Calculated properties

monoclinic ordered Mg0.5Hg0.25Zn0.25Se0.25S0.75 (Cm) | HSEsol | average volume per atom: 22.9 Å³ per atom
monoclinic ordered Mo0.75W0.25SeS (Cm) | r2SCAN+D3(BJ) | mixing enthalpy with respect to Imm2 Mo3WS8 and Imm2 Mo3WSe8: 0.212 meV atom⁻¹
monoclinic Si5CGe4 (Cm), (010) face, 5.6 Å thick film | N12-SX | calculated electronic band gap: 0.00 eV
In3AlAs4 (Amm2), neutral As vacancy (next to 2 Al and 2 In), 32-atom cell | r2SCAN | net spin magnetisation per cell: 1 μ_B | highest spin moment of any atom: 0.120 μ_B
orthorhombic UMoC2 (Pnma), (001) face, 16.5 Å thick film | PBEsol | E_vac − E_F: 4.80 eV
orthorhombic ZrPdIn2 (Cmcm), (001) face, 6.9 Å thick film | r2SCAN | E_vac − E_F: 4.09 eV
In2Al3GaP4As2 (C2) | optB88-vdW | electron effective mass m*: 0.12 m_e
orthorhombic BaAu2SiSe4 (I222), (001) face, 4.1 Å thick film | HSE06 | valence band maximum below the vacuum level: 5.94 eV
CsCl-type PdIn | optB86b-vdW | N(E) within ~0.4 eV of E_F: 0.377 states/eV per atom
hexagonal Zr4SnC2Sb (P-6m2) | OFR2 (remark: doubtful: it includes the strain energy of another functional's geometry) | ΔE_f: -0.91 eV atom⁻¹
orthorhombic B4PAs2Sb (Pmm2), neutral vacant As site (site 1 of 2), relative to the pure elements, supercell of 32 atoms | r2SCAN | formation energy E_f: 5.80 eV
cubic ZnCr2Te4 (Fd-3m), neutral Zn-on-Cr antisite defect, 28-site supercell | HISS | net spin magnetisation per cell: 20.18 μ_B | highest spin moment of any atom: 3.468 μ_B
Ba2Sr2Zn, (001) film, about 13 Å thick (on the ordered crystal's own axes), with Ca for the outermost Sr | HSE12s | calculated electronic band gap: 0.00 eV
orthorhombic Ti4GeN2O (Amm2) | r2SCAN | unit-cell parameter a: 11.43 Å | length of lattice vector b: 3.016 Å | c lattice constant: 5.235 Å | ρ_calc: 5.672 g/cm^3 | average nearest-neighbor distance: 2.167 Å | average distance from Ge to its 12 nearest neighbors: 2.871 Å
tetragonal ordered Ba0.5Ca0.5IrN (P-4m2) | HSE06 | N(E) within ~0.4 eV of E_F: 0.212 states/eV per atom
tetragonal YSc4Ir5 (P4/mmm), Sc-site Mg (8-fold site), site fraction 1/16 | HSE06 (remark: doubtful: it includes the strain energy of another functional's geometry) | substitutional energy: 1.36 eV
rhombohedral Cs3GaF6 (R-3), (11-20) face, 6.7 Å thick film | PBEsol | valence band maximum below the vacuum level: 6.56 eV
tetragonal Li2CaHfF8 (I-4), Li-site Pb (site 2 of 2), site fraction 1/4 | r2SCAN (remark: doubtful: the cell isn't fully relaxed) | substitutional energy: 5.70 eV
orthorhombic InAl2As3 (Pmn21), (010) face, 12.4 Å thick film | HSE06 | surface energy per unit area: 0.57 J/m^2
tetragonal B5N2P2As (I-4m2), B-site Zn (next to 2 N), site fraction 1/25 | TM | calculated maximum gap around the Fermi energy: 0.235 eV | calculated energy separation between the highest filled and lowest empty states: 0.000 eV
tetragonal ZrNbCN (P4mm) | LDA | N(E) within ~0.4 eV of E_F: 0.354 states/eV per atom
MgOsO4, (010)-oriented slab, ~13 Å slab cut parallel to {110} of the tetragonal parent structure, with Se occupying the outermost O sites | HISS (remark: doubtful: this k-mesh is coarse for a metal) | E_vac − E_F: 5.80 eV
Al5As3Sb2 (Cm), (010) surface, 6.2 Å film | HSE06 | calculated lowest direct bandgap: 0.947 eV
tetragonal LaCoIn5 (P4/mmm), Co-site Mn, site fraction 1/4 | PBEsol | N(E) within ~0.4 eV of E_F: 0.516 states/eV per atom | spin polarisation of the electronic states near the Fermi level: -8.19 % | net spin magnetisation per cell: 1.981 μ_B | highest spin moment of any atom: 2.856 μ_B
orthorhombic MoPt2Si3 (Pmc21) | TASK | N(E) within ~0.4 eV of E_F: 0.190 states/eV per atom
Fe2PdNi (I4/mmm), (100) surface, 5.4 Å film | HSE06 (remark: doubtful: the cells may be in different spin or electronic states, so their differences needn't come from the stated change) | E_vac − E_F: 4.26 eV
orthorhombic Ba2PtSi (Amm2), (010) face, 10.1 Å thick film | SG4 (remark: doubtful: it includes the strain energy of another functional's geometry) | surface energy per unit area: 0.65 J/m^2
tetragonal Rb2TeCl4Br2 (I4/mmm) | HSE06 | calculated electronic band gap: 2.97 eV
CoTeS (P3m1) | rVV10 | bulk modulus B: 54 GPa
rhombohedral NdOF (R-3m) | N12 | net spin moment: 1.00 μB per atom
GeBi4Se7 (P-3m1), Br substituting for Se (site 1 of 4), 1 in 21 | HSE06 (remark: doubtful: it includes the strain energy of another functional's geometry) | substitutional energy: 0.40 eV
tetragonal Cs2SnBr4I2 (I4/mmm), (100) face, 11.9 Å thick film | r2SCAN | surface energy per unit area: 0.10 J/m^2